Simulation summary

Within WC, the (110) CoPtCu surface [P4mm, No. 99] (d_slab = 7.6 Å) is found to have a vacuum work function of 5.03 eV.

Within GGA-PBEsol, the (110) surface of Rh4Pt [I4/m] (8.5 Å film) is found to have a vacuum work function of 4.79 eV.

Within LDA, the (11-20) Pt₂NiCuAl₆ surface [P3m1, No. 156] (d_slab = 8.3 Å) is found to have a vacuum work function of 4.78 eV.

A (010) film of TiIr (about 8 Å thick ({110} on the underlying tetragonal axes), with Pt for the outermost Ir) was studied in rev-vdW-DF2, where its vacuum work function equals 4.52 eV.

A slab model of the (100) surface of Ca₄Sb₂N (thickness ≈ 10 Å, indices referred to the ordered cell, Ba substituted for the outermost Ca) was studied in GGA-PBEsol, where its vacuum work function equals 3.66 eV.

the (11-20) Ca₅Mg surface [P-6m2, No. 187] (d_slab = 3.8 Å) was studied in r²SCAN+D3(BJ)-ATM, where its vacuum work function equals 2.79 eV.

Within HSE12s, the (10-10) Ba₂LaAg₆ surface [P6/mmm, No. 191] (d_slab = 14.4 Å) is found to have a vacuum work function of 2.83 eV.

Within GGA-PBEsol, the (10-10) surface of Zr2NiP2 [P63/mmc] (9.7 Å film) is found to have a vacuum work function of 3.76 eV.